First-principles data

Compound  System  Theory  Remark  Log10 of the rate of crossing the barrier in s⁻¹ (from the gas at 1 Torr, per free site, 400 °C)  Log10 of the rate of crossing the barrier in s⁻¹ (from the gas at 1 Torr, per free site, 600 °C)  Log10 of the rate of crossing the barrier in s⁻¹ (from the gas at 1 Torr, per free site, 800 °C)  Log10 of the rate of crossing the barrier in s⁻¹ (from the gas at 1 Torr, per free site, 1000 °C)  Log10 of the rate constant of crossing the barrier in s⁻¹ (from the adsorbed state, 400 °C)  Log10 of the rate constant of crossing the barrier in s⁻¹ (from the adsorbed state, 600 °C)
clean Si(001)-2x1  reaction SiHCl3(g) → SiCl3* + H* (dissociative adsorption) at the two atoms of one dimer (bare Si and bare Si), in-plane supercell area 2.36 nm²  transition-state theory on HSE06-D3(BJ)//r2SCAN+rVV10  r2SCAN+rVV10 missed its lab check on barriers  2.6  2.3  2.2  2.2  9.9  10.4